Simulation summary

Task: estimate the rev-vdW-DF2 result for Br–H bond cleavage in adsorbed HBr, leaving Br* and H*, on tetragonal WSi₂(112) with Si termination.
Answer: Br-H distance in the transition state (breaking bond) 1.59 Å, magnitude of the transition state's imaginary frequency (rigid slab) 49 cm-1, net Bader charge on the adsorbate in the transition state -0.22 e and zero-point correction to the forward barrier -0.04 eV